Calculated properties

When a GaRu gate electrode on amorphous zirconia is calculated with r2SCAN meta-GGA (remark: a learned potential made the glass; this method failed a lab check: effective work function on HfO₂), the Φ_m,eff is 4.05 eV.
When an Ir3Co gate electrode on amorphous hafnium oxide is calculated with r2SCAN meta-GGA (remark: a learned potential made the glass; this method failed a lab check: effective work function on HfO₂), the Φ_m,eff is 4.69 eV.
When a Hf3Ga gate electrode on amorphous zirconia is calculated with r2SCAN meta-GGA (remark: a learned potential made the glass; this method failed a lab check: effective work function on HfO₂), the Φ_m,eff is 3.69 eV.
When a RuTi gate electrode on amorphous silica is calculated with r2SCAN meta-GGA (remark: a learned potential made the glass), the Φ_m,eff is 3.94 eV, the vacuum work function of the electrode cleaved from the insulator is 3.56 eV and the unrelaxed W_ad is 2.48 J m-2.
We ran r2SCAN meta-GGA on Re3Zr on amorphous SiO2 (remark: a learned potential made the glass) and found that its Φ_m,eff is 3.81 eV, its vacuum work function of the electrode cleaved from the insulator is 3.42 eV and its unrelaxed W_ad is 2.29 J m-2.
When a PdW gate electrode on amorphous zirconia is calculated with r2SCAN meta-GGA (remark: a learned potential made the glass; this method failed a lab check: effective work function on HfO₂), the Φ_m,eff is 4.26 eV.
We ran r2SCAN meta-GGA on a TlW gate electrode on amorphous hafnium oxide (remark: a learned potential made the glass; this method failed a lab check: effective work function on HfO₂) and found that its Φ_m,eff is 4.05 eV.
We ran r2SCAN meta-GGA on Ir3Hf on amorphous SiO2 (remark: a learned potential made the glass) and found that its Φ_m,eff is 4.32 eV, its vacuum work function of the electrode cleaved from the insulator is 4.04 eV and its unrelaxed W_ad is 1.65 J m-2.
We ran r2SCAN meta-GGA on an Y3Bi gate electrode on amorphous zirconia (remark: a learned potential made the glass; this method failed a lab check: effective work function on HfO₂) and found that its Φ_m,eff is 3.55 eV.
We ran r2SCAN meta-GGA on Ta3In on amorphous HfO2 (remark: a learned potential made the glass; this method failed a lab check: effective work function on HfO₂) and found that its Φ_m,eff is 3.88 eV.
We ran r2SCAN meta-GGA on an indium gate electrode on amorphous alumina (remark: a learned potential made the glass; this method failed a lab check: effective work function on HfO₂) and found that its Φ_m,eff is 3.87 eV.
When Ru on amorphous HfO2 is calculated with r2SCAN meta-GGA (remark: a learned potential made the glass; this method failed a lab check: effective work function on HfO₂), the Φ_m,eff is 4.47 eV.
We ran r2SCAN meta-GGA on a Cd3Fe gate electrode on amorphous alumina (remark: a learned potential made the glass; this method failed a lab check: effective work function on HfO₂) and found that its Φ_m,eff is 3.92 eV.
We ran r2SCAN meta-GGA on a Sb3Ti gate electrode on amorphous alumina (remark: a learned potential made the glass; this method failed a lab check: effective work function on HfO₂) and found that its Φ_m,eff is 4.56 eV.
We ran r2SCAN meta-GGA on AlW on amorphous SiO2 (remark: a learned potential made the glass) and found that its Φ_m,eff is 3.98 eV, its vacuum work function of the electrode cleaved from the insulator is 4.27 eV and its unrelaxed W_ad is 0.782 J m-2.
We ran r2SCAN meta-GGA on a Sb3Pd gate electrode on amorphous hafnium silicate (remark: a learned potential made the glass; this method failed a lab check: effective work function on HfO₂) and found that its Φ_m,eff is 4.61 eV.